According to DFT-r2SCAN, LaInSe2 (P21) has a mean electron effective mass of 0.58 m_e. At the vdW-DF2 level, BiGaO2S (P4mm) shows a mean electron effective mass of 0.34 m_e. At the DFT (LDA) level, ordered Cd0.75Zn0.25Te (P3m1) shows a mean electron effective mass of 0.06 m_e. At the DFT-r2SCAN level, Zn3MgSeTe3 (R3m) shows a mean electron effective mass of 0.13 m_e. At the PBEsol+D3 level, MgBa3O4 (P63/mmc) shows a mean electron effective mass of 0.24 m_e. According to r²SCAN+rVV10, BiLaMg2O6 (R-3) has a mean electron effective mass of 0.59 m_e. At the DFT-r2SCAN level, CaSr3S3O (Amm2) shows a mean electron effective mass of 0.55 m_e. At the DFT-r2SCAN level, HfPtTi2S8 (P3m1) shows a mean electron effective mass of 0.92 m_e. At the DFT-r2SCAN level, YRb3I6 (R-3) (remark: doubtful) shows a mean electron effective mass of 2.66 m_e. According to HSE12, BiSr2Cl (R-3m) has a mean electron effective mass of 0.22 m_e. At the mBEEF level, SrK2O2 (P-3m1) (remark: doubtful: it relaxed to a cell whose proportions differ from the given one's by over 8%) shows a mean electron effective mass of 0.50 m_e. According to LAK, VLiTe2 (P63/mmc) (remark: doubtful: the gap is so narrow that the bands may be inverted) has a mean electron effective mass of 0.90 m_e. According to DFT-r2SCAN, Zr2TaNb5S12 (P1) has a mean electron effective mass of 0.52 m_e. According to PBEsol+U+SOC, RhLaH6 (R-3m) (remark: doubtful) has a mean electron effective mass of 0.53 m_e. At the DFT-r2SCAN level, K2SCl4I2 (I4/m) shows a mean electron effective mass of 0.54 m_e. At the DFT-r2SCAN level, BaPO3 (Fm-3m) shows a mean electron effective mass of 0.32 m_e. According to DFT (LDA), Zn3CaS2Se2 (Amm2) has a mean electron effective mass of 0.15 m_e. At the DFT-r2SCAN level, In4ZnP4Se (R3m) shows a mean electron effective mass of 0.08 m_e. According to DFT (LDA), BaBeGeO4 (Cm) has a mean electron effective mass of 0.46 m_e. At the DFT-PBEsol level, CaOCl (C2/m) shows a mean electron effective mass of 1.83 m_e. According to OFR2, B7N2P4As (R3m) has a mean electron effective mass of 0.31 m_e. According to DFT (LDA), GaInRbCsO4 (I-4) has a mean electron effective mass of 0.34 m_e. At the N12 level, AuCaSrSb (F-43m) (remark: doubtful: the gap is so narrow that the bands may be inverted) shows a mean electron effective mass of 0.13 m_e. At the DFT-r2SCAN level, MgLiKS2 (I-4m2) shows a mean electron effective mass of 0.32 m_e. According to DFT-r2SCAN, WSrS4 (I41/a) has a mean electron effective mass of 0.91 m_e. According to AM05, Ca2Sb2O7 (C2/m) has a mean electron effective mass of 0.49 m_e. At the DFT-r2SCAN level, In2CaO4 (Cmcm) shows a mean electron effective mass of 0.26 m_e. According to DFT-r2SCAN, Pb3S2Se (P-3m1) (remark: doubtful) has a mean electron effective mass of 0.16 m_e. At the r²SCAN+D3(BJ) level, ordered Hf0.25Zr0.75O2 (P1) shows a mean electron effective mass of 1.54 m_e. At the TPSS level, chalcopyrite CdSiSb2 (remark: doubtful: the gap is so narrow that the bands may be inverted) shows a mean electron effective mass of 0.02 m_e. At the GAM level, Mg2SrBa2P4 (C2/m) shows a mean electron effective mass of 0.42 m_e. At the DFT-r2SCAN level, AlAgGeSe4 (I-4) shows a mean electron effective mass of 0.22 m_e.